Computed values

ordered YOBr0.5I0.5 (P4mm), sheet, 1L by r²SCAN+D3(BJ) → ionization potential (IP) 6.50 eV
BiLaNi (F-43m), (110) surface plane, 9.4 Å slab by rMS-RPBEl → ionization potential (IP) 3.14 eV
ordered PbSnS0.5Se1.5 (P4mm), (110) surface plane, 11.9 Å slab by HSE06 → ionization potential (IP) 4.35 eV
Cs2TeO2F4 (C2/m), (010) surface, 12.5 Å film by r²SCAN+D4 → ionization potential (IP) 6.29 eV
BaAg2SiS2Te2 (C2), (100) surface, 17.8 Å film by r²SCAN-L (remark: doubtful: the cells may differ in a second way, such as a distortion that only some of them made, so their differences needn't come from the stated change) → ionization potential (IP) 5.17 eV
half-Heusler GePdZr (F-43m), (110) surface plane, 8.6 Å slab by HISS → ionization potential (IP) 4.11 eV
Cl6CrCsV (P312), (11-20) surface plane, 12.4 Å slab by GGA-PBEsol → ionization potential (IP) 4.82 eV
Pb2HgO2Cl2 (C2/m), (110) surface, 7.3 Å film by r²SCAN → ionization potential (IP) 7.00 eV